DFT results

Calculations on LiGdSiO4 [Pnma] (compare: structure) with LDA against the same structure relaxed again yield an energy in LDA above the lower structure in its try's report of 34 meV per atom. Calculations on MgTa2O6 [P321] (compare: structure) with LDA against the same structure relaxed again yield an energy in LDA above the lower structure in its try's report of 34 meV per atom.